Computed values

1. NbReOs2 [Cmcm], (001) surface: r2SCAN meta-GGA surface energy 2.56 J/m²